Formula & Space group & Theory & Average volume per atom [A^3/atom] \\
\hline
CuSiAsS & R3m, no. 160 & r²SCANh & 19.0 \\